We ran DFT-HSE06 on Sc on Hf's site next to Ti on Hf's site in monoclinic HfO2 (P21/c) (charge 0, spin 1/2, about C1 symmetry, nucleus: Ti with 7 O at 1.82 to 2.36 Å, part of the defect, 4.23 Å from the atom with the most spin) (remark: not checked against measurements; a lower, rearranged state exists) and found that its ⁴⁷Ti quadrupolar coupling constant is 18.2 MHz and its EFG asymmetry (V_xx − V_yy)/V_zz is 0.64. When a F–F defect pair (F_O–F_O) in rutile TiO2 (charge 0, spin 1, about C2 symmetry, nucleus: Ti with 6 O at 1.91 to 2.00 Å, 3.56 Å from the atom with the most spin, mean of 2 alike) is calculated with DD-PBE0 on HSE06 geometries (remark: not checked against measurements), the ⁴⁷Ti quadrupolar coupling constant is -14.1 MHz.